Calculated properties

According to r²SCAN, the barium ruthenium nitride Ba2RuN3 [Cmce] has a Fermi-level DOS projected onto Ba 5d orbitals (per eV per Ba atom) of 0.24, a Fermi-level DOS projected onto Ru 4d orbitals (per eV per Ru atom) of 0.99 and a Fermi-level DOS projected onto N 2p orbitals (per eV per N atom) of 0.34.
At the r²SCAN level, Hf2ZrSn [P4/mmm] shows a Fermi-level DOS projected onto Hf 5d orbitals (per eV per Hf atom) of 0.72, a Fermi-level DOS projected onto Zr 4d orbitals (per eV per Zr atom) of 1.10, a Fermi-level DOS projected onto Sn 5s orbitals (per eV per Sn atom) of 0.017 and a Fermi-level DOS projected onto Sn 5p orbitals (per eV per Sn atom) of 0.32.
According to r²SCAN, the barium yttrium iridium oxide Ba3YIr2O9 [P6_3/mmc] has a Fermi-level DOS projected onto Ba 5d orbitals (per eV per Ba atom) of 0.045, a Fermi-level DOS projected onto Y 4d orbitals (per eV per Y atom) of 0.021, a Fermi-level DOS projected onto Ir 5d orbitals (per eV per Ir atom) of 1.02 and a Fermi-level DOS projected onto O 2p orbitals (per eV per O atom) of 0.22.
According to r²SCAN, intermetallic Ta2AuZn [Cmm2] has a Fermi-level DOS projected onto Ta 5d orbitals (per eV per Ta atom) of 0.79, a Fermi-level DOS projected onto Au 5d orbitals (per eV per Au atom) of 0.12 and a Fermi-level DOS projected onto Zn 3d orbitals (per eV per Zn atom) of 0.015.
At the r²SCAN level, Fe21Al2B6 [Fm-3m] shows a Fermi-level DOS projected onto Fe 3d orbitals (per eV per Fe atom) of 0.62, a Fermi-level DOS projected onto Al 3p orbitals (per eV per Al atom) of 0.30 and a Fermi-level DOS projected onto B 2p orbitals (per eV per B atom) of 0.28.
At the r²SCAN level, the magnesium zirconium nitride MgZr5N6 [C2/m] shows a Fermi-level DOS projected onto Zr 4d orbitals (per eV per Zr atom) of 0.48 and a Fermi-level DOS projected onto N 2p orbitals (per eV per N atom) of 0.10.
At the r²SCAN level, intermetallic V6RuIr [Amm2] shows a Fermi-level DOS projected onto V 3d orbitals (per eV per V atom) of 0.57, a Fermi-level DOS projected onto Ru 4d orbitals (per eV per Ru atom) of 0.30 and a Fermi-level DOS projected onto Ir 5d orbitals (per eV per Ir atom) of 0.24.
According to r²SCAN, manganese diphosphide [Pnnm] has a Fermi-level DOS projected onto Mn 3d orbitals (per eV per Mn atom) of 0.70 and a Fermi-level DOS projected onto P 3p orbitals (per eV per P atom) of 0.084.